| Compound | Space group | Case | Functional | Remark | Result | measured |
|---|---|---|---|---|---|---|
| C40 CrSi2 | - | ε_biax = -0.75% in the (0001) plane | DFT (PBE) | - | strain normal to the (0001) plane 0.399 % | - |
| Fe2CoNi | P4/mmm, no. 123 | - | EAM (force field) | - | bulk modulus 157 GPa | - |
| antiperovskite Mn3PdN | - | - | DFT (PBEsol) | not the ground state; doubtful | bulk modulus 127 GPa | - |
| PtCuAl2 | Cm, no. 8 | - | SevenNet-0 (machine-learned potential) | - | energy of formation -0.64 eV per atom | - |
| Zn2SbI | P3m1, no. 156 | - | PBE+D3(BJ) | doubtful | elastic constant C44 5.07 GPa; Poisson's ratio (Hill average) 0.412 | - |
| LaYC2I2 | Cm, no. 8 | +3.6% biaxial strain parallel to (001), zero out-of-plane strain | PBE+D3(BJ) | - | mean distance to the nearest neighbour 2.320 Å; shortest distance from La to its first shell of neighbours 2.519 Å; longest distance from La to its first shell of neighbours 2.914 Å | - |
| HfVSi2 | Pmn21, no. 31 | - | PET-OMat-S (machine-learned potential) | - | energy of formation -0.59 eV per atom | - |
| 2H-SiC | P63mc | +0.5% uniaxial strain along [0001] | DFT (PBE) | - | calculated band gap 2.27 eV | unstrained SiC (2H, P63mc): band gap = 3.3 eV |